Compound & Symmetry & System & Method & DOS near E$_F$ (about ±0.4 eV) [states/eV per atom] \\
\hline
BaCuN & P4$_2$/mmc & $\mathrm{Vac_{Cu}}$ (q = 0) center, 24 atoms per supercell & PBEsol & 0.394 \\